First-principles data

compound; space group; case; theory; result
monoclinic Ag4AlGa3S8; C2; -; GGA-PBEsol; calculated electronic band gap 1.15 eV
WCl3Br; C2/m; at 0.5 GPa; PBE0; calculated E_g (direct) 1.992 eV